Within r²SCAN+rVV10, monoclinic C6Br4O6Ru2 [C2/m, monoclinic] (+3.6% shear, axes [100] and [010]) (remark: doubtful) is found to have an electron effective mass of 3.14 m0.